First-principles data

WC gives β-nickel monoaluminide(110) (8.2 Å thick film) a density of states within about 0.2 eV of the Fermi level of 0.509 states/eV per atom.
DFT (PBE) gives W substituting for Ta in cubic double perovskite barium yttrium tantalate (substitution level 1/4) (remark: doubtful) a net spin moment of the cell of 0.333 μB and a largest spin moment on one atom of 0.216 μB.
DFT (PBE) gives neutral antisite As on the In sublattice in As3 In4 P1 (space group No. 215) (relative to the pure elements, supercell of 32 atoms) a defect formation energy of 1.54 eV.
DFT (PBE) gives neutral antisite Hg on the Te sublattice (site 1 of 6) in Cd1 Hg1 Te6 Zn4 (space group No. 156) (relative to the pure elements, supercell of 36 atoms) a defect formation energy of 2.71 eV.
r2SCAN meta-GGA predicts that Al1 Ga1 Ni4 Re2(100) (space group No. 12) (7.1 Å thick film) has a work function of 4.71 eV.
DFT (PBE) gives Au substituting for Pt (next to 4 Fe, 4 Ni and 4 Pt) in Fe2 Ni2 Pd1 Pt3 (space group No. 65) (16.7% Au doping) a density of states within about 0.4 eV of the Fermi level of 0.954 states/eV per atom, a spin polarisation near the Fermi level of -55.08 %, a net spin moment of the cell of 18.49 μB and a largest spin moment on one atom of 3.207 μB.
SCAN predicts that Pt2LiAg3H4 (space group C2) has a theoretical band gap of 0.00 eV.
DFT (PBE) predicts that S substituting for As (next to 2 Ga and 2 In) in In2GaAs3 (space group I-4m2) (1 in 15) (remark: doubtful: it includes the strain energy of another functional's geometry) has a substitution energy of 0.00 eV.
WC gives the (110) surface of L10 NiFe (space group P4/mmm) (8.7 Å film) (remark: doubtful) a spin polarisation near the Fermi level of -49.76 %.
DFT (PBEsol) gives the (010) surface of InGaAlSb3 (space group Imm2) (8.9 Å film) a mean distance to the nearest neighbour of 2.685 Å, a distance between the film's outermost nuclei of 7.323 Å and a shortest distance between two atoms of 2.639 Å.
GFN1-xTB (tight binding) predicts that Al2 As1 Ga2 P3 (space group No. 42) has a shear modulus (Hill average) of 35.03 GPa, a Young's modulus (Hill average) of 88.34 GPa, an energy of mixing from GaAlAs2 and GaAlP2 in the P-4m2 structure of -20.66 meV/atom, a Poisson's ratio (Hill average) of 0.261, a Vickers hardness (empirical estimate) of 5.289 GPa and a longitudinal speed of sound in a polycrystal of 5.639 km/s.
optB88-vdW predicts that a sheet of CdI2-type cobalt dioxide (1-layer slab) has a net moment of 0.34 μB per atom.
DFT (PBE) predicts that a sheet of TiBr3 (titanium tribromide) (remark: doubtful: a reported test of magnetic order or of stability may not show what is said of it) has a height between the outermost atoms of 3.010 Å.
DFT-LDA predicts that Co1 Ni2 Si2 Ti1(010) (space group No. 26) (6.8 Å thick film) has a work function of 4.30 eV.
EAM (force field) predicts that Au1 Pt3(111) (space group No. 221) (9.3 Å thick film) has a surface energy of 1.69 J/m².
DFT-LDA gives Ni3 Sb2 Sn2 (space group No. 12) a volume of 17.4 Å³ per atom.